With r2SCAN+rVV10, we obtain for polar o-HfO2 with 6.25% of the cations replaced by Ca and 3.12% of the O sites left vacant as compensation ((111) film at -2% biaxial strain, one quasi-random Hf30Ca2O62 cell) a mean Bader charge of Ca of 1.57 e and a mean Bader charge of O of -1.36 e.